DFT results

clean Mo(110) surface, surface Mo atom (bonded to H and 10 Mo, and to 2 C of the adsorbate; 0.1 Å above the adsorbate-free surface's top heavy atom) beside intact adsorbed (2,4-dimethylpentadienyl)(ethylcyclopentadienyl)ruthenium, adsorbate coverage of 0.89 per nm²; r2SCAN on r2SCAN+rVV10 geometries (remark: partly dissociated, with a bond stretched by over 18%); Bader charge on Mo in the ground state: 0.26 e; Bader atomic charge q(Mo) in the core-hole final state, hole charge counted: -0.17 e